According to r²SCAN+rVV10, Cr2RuS5 in P6_3/mmc has a volume of 18.1 Å³/atom.

At the r²SCAN level, the (010) SrLa3Mn3AlSi4B12 surface in P1 shows a surface energy of 1.54 J/m2.

At the r²SCAN level, B17C5 in P1 shows a calculated band gap of 3.37 eV.

According to HSE, InGa7As8 in F-43m has an energy of formation of -0.42 eV/atom.

At the r²SCAN level, the (001) surface of MgB2C2 in Cmce shows a work function of 3.74 eV.

At the r²SCAN+rVV10 level, Cu4OI2 in Cmme shows an energy of formation of -0.27 eV/atom.

At the r²SCAN+rVV10 level, BaMgSb2 in Pnma shows an energy of formation of -0.94 eV/atom.

According to r²SCAN+rVV10, InSnSiN3 in Pnma has a volume of 14.1 Å³/atom.

According to r²SCAN, NaLi2TlCd4Co2S8 in P-3m1 has a density of 4.47 g/cm³, an energy above competing phases of 80 meV/atom and a cohesive energy of 3.23 eV/atom.

According to r²SCAN, FeSi-type TcSi has a calculated band gap of 0.00 eV.

According to r²SCAN, Sc2Ir2B in P4/mbm has a volume of 14.9 Å³/atom.

At the r²SCAN level, Sr3Ca2O5 in C2/m shows an energy above competing phases of 31 meV/atom.

According to a second structure type, Be2NH in R-3m (type: chalcopyrite) has a change of volume to the chalcopyrite form of 9.2 % and a calculated change of the functional's gap to the chalcopyrite form of -0.10 eV.

According to r²SCAN, TiRu3B2 in C2/m has an energy of formation of -0.52 eV/atom.

According to r²SCAN, Ca6La2NiMn3Ge4O24 in R-3 has a density of 5.49 g/cm³, an energy above competing phases of 56 meV/atom and a cohesive energy of 5.54 eV/atom.

According to r²SCAN, LuV2Fe10 in Immm has a density of 8.06 g/cm³, an energy above competing phases of 60 meV/atom, a cohesive energy of 4.67 eV/atom and a states at Fermi level of 0.50 per eV per atom.

At the r²SCAN+U level, Mg2CoO4 in Imma shows an energy of formation of -2.12 eV/atom.

At the r²SCAN+rVV10 level, Mg3O2Se in Cmcm shows a net moment of 0.00 μB/atom.

According to r²SCAN+rVV10, Ti2Ni3Bi3 in P4/nmm has a net moment of 0.00 μB/atom.

According to r²SCAN, the (001) surface of LiOH in P4/nmm has a surface energy of 0.10 J/m2.

According to r²SCAN, MnZr3N5 in Cm has a net moment of 0.00 μB/atom.

At the PBEsol+DMFT at 600 K with a fixed double counting, paramagnetic level, NaV4S8 in Cm (double counting: fixed, bands: pbesol, kelvin: 600) shows a paramagnet's gap by DMFT of 0.0 eV, a mass enhancement by DMFT of 1.98, an electronic heat capacity coefficient γ by DMFT, per formula unit of 98.7 mJ/(mol K²), a paramagnet's largest lasting local moment along one axis by DMFT of 1.08 μB and a largest instantaneous local moment along one axis by DMFT of 2.01 μB.

According to r²SCAN, ZnTi2GeS6 in Imma has a net moment of 0.00 μB/atom.

According to r²SCAN+rVV10, Ti2OSe2 in P-3m1 (remark: the magnetic order is undecided) has a net moment of 0.00 μB/atom.